| formula | system | functional | remark | computed doped-minus-undoped band gap difference using the host-like band edges [eV] |
|---|---|---|---|---|
| R3m InGaZnO₄ with 6.25% of the O atoms replaced by Br (3.1×10²¹ cm⁻³) | Ga, Zn in separate layers, ordered array of neutral dopants, site adjacent to 1 Ga and 3 Zn atoms, undoped-host r2SCAN cell, site point group 3m, SOC off | TASK on r2SCAN geometries | the same calculation in HSE06 missed its lab check; the structure may be peculiar to so small a cell | 0.074 |
| HfS₂, P-3m1 phase, with 5.56% of S replaced by Br (1.7 × 10^21 cm^-3) | layered bulk, neutral dopants in a periodic supercell, undoped r2SCAN+rVV10 lattice parameters, without SOC | HSE06 on r2SCAN+rVV10 geometries | this method missed its lab check | 0.067 |
| F-43m phase of GaAs with Sb-for-As substitution at 6.25% of the As positions (doping level 1.4×10²¹ cm⁻³) | periodic neutral impurities, r2SCAN lattice of the undoped host, spin-orbit coupling neglected | LAK on r2SCAN geometries | the same calculation in HSE06 missed its lab check | -0.016 |
| Mg-doped InAlP₂ (P-4m2, 3.12% of Al sites substituted, 3.4×10²⁰ cm⁻³) | neutral dopants arranged periodically in an ordered alloy, fixed undoped r2SCAN cell, without spin-orbit interaction | LAK on r2SCAN geometries | the same calculation in HSE06 missed its lab check | -0.014 |